First-principles data

Q: What does HSE06+D3(BJ) give for a 2D sheet of monoclinic HfZrVS₆ [Cm] (2L)?
A: The magnetic moment is 0.11 μB per atom.